First-principles data

orthorhombic CsMg$_3$CdAs$_3$ (No. 25) by r2SCAN -> formation energy -0.7 eV per atom
orthorhombic Ta$_3$W$_2$Ru$_3$ (No. 44) by PBEsol -> formation energy 0.0 eV per atom
tetragonal TiCoCu (No. 107) by PBEsol -> formation energy -0.2 eV per atom
rhombohedral CdZn$_6$Se$_7$ (No. 160) by PBEsol -> formation energy -0.6 eV per atom
tetragonal WMn$_2$In (No. 123) by MACE-MPA-0 (machine-learned potential) -> formation energy 0.1 eV per atom
CaPt₃CuB (P6/mmm) by PBEsol -> formation energy -0.7 eV per atom
tetragonal BaCu$_6$As$_2$ (No. 123) by AM05 (remark: doubtful: it includes the strain energy of another functional's geometry) -> formation energy -0.3 eV per atom
triclinic BaLaZnNbO$_6$ (No. 1) by BEEF-vdW (remark: doubtful: it includes the strain energy of another functional's geometry) -> formation energy -2.8 eV per atom
monoclinic Zr$_4$CoSe$_8$ (No. 12) by PBEsol -> formation energy -1.2 eV per atom
tetragonal SnGe$_2$SiTe$_8$ (No. 81) by MACE-MPA-0 (machine-learned potential) -> formation energy -0.1 eV per atom
tetragonal LaMn$_2$Sn$_2$ (No. 139) by LDA (remark: not the ground state; doubtful: it includes the strain energy of another functional's geometry) -> formation energy 0.0 eV per atom
tetragonal FePt$_4$Pd$_4$ (No. 139) by SOGGA (remark: doubtful: it includes the strain energy of another functional's geometry) -> formation energy -0.1 eV per atom
tetragonal LaAu$_2$Hg$_2$ (No. 139) by PBEsol+D3(BJ) (remark: doubtful: it includes the strain energy of another functional's geometry) -> formation energy -0.4 eV per atom
monoclinic FrAg$_2$CuSe$_2$ (No. 12) by GAM -> formation energy -0.4 eV per atom
monoclinic Sr$_2$CdPBi (No. 11) by r2SCAN -> formation energy -1.0 eV per atom
orthorhombic CuCo$_2$Sn$_2$ (No. 51) by MACE-MPA-0 (machine-learned potential) -> formation energy -0.1 eV per atom